Calculated properties

Q: What does r²SCAN give for Ag1 Bi2 F8 (C2/m)?
A: The calculated bandgap energy is 0.99 eV.

Task: estimate the r²SCAN+rVV10 result for Ge1 Te3 Zr3 (I4132).
Answer: average net Bader charge per Zr atom 1.62 e, average net Bader charge per Ge atom -1.84 e and average net Bader charge per Te atom -1.00 e

Q: What does r²SCAN give for Ni2 Zn1 (P-3m1)?
A: The average volume per atom is 11.2 Å^3/atom.

Task: estimate the r²SCAN result for Pd4 Ti2 Zn3 (C2/m).
Answer: D(E_F) 0.44 per eV per atom